| Crystal | Case | Functional | Remark | Result |
|---|---|---|---|---|
| the gas-phase ion-pair formation e⁻ + NiCp(allyl) → Ni(allyl)⁺ + Cp⁻ + e⁻ | - | ωB97M-V//ωB97X-D3(BJ) | not checked against measurements | thermochemical reaction threshold ΔE(0 K) 8.69 eV |
| gas-phase reaction e + InCl2Br → InCl2 + Br⁺ + 2e | - | r2SCAN-D4//ωB97X-D3(BJ) | not checked against measurements | thermochemical reaction threshold ΔE(0 K) 14.96 eV |
| single O2-for-Se substitution in freestanding 1L InSe | - | rev-vdW-DF2 | - | stable defect charge q (E_F = midgap) 0.00 e |
| tetragonal (P42/nmc) HfO2 with Sc on 6.25% of the cation sites and Ta on 6.25% of the cation sites | stress-free, one quasi-random Hf28Sc2Ta2O64 cell | HSE06 on r2SCAN+rVV10 geometries | not checked against measurements | offset of the highest occupied level from that of the polar Pca2_1 phase, aligned at the anions -0.14 eV; CBM position referenced to the CBM of the polar Pca21 phase, using anion alignment 0.03 eV |